Simulation summary

Formula, Space group, Method, Largest spin moment on one atom [μB]
MnB2TiO6, R-3, PBEsol+U, 4.667